Q: What does HSE06 on r2SCAN geometries give for an O atom (bonded to 1 In and 2 Ga; 2.90 Å from the defect) at an O vacancy holding one H (charge +1; as H on metal; the missing O was bonded to 3 In and 1 Ga; nearest metals In at 2.2 Å, Ga at 2.3 Å, In at 2.3 Å, In at 2.7 Å and Ga at 3.6 Å) in InGaZnO4 (amorphous) (remark: such values missed their lab check; a learned potential made the glass)?
A: The ¹⁷O quadrupolar coupling constant C_Q is 5.43 MHz.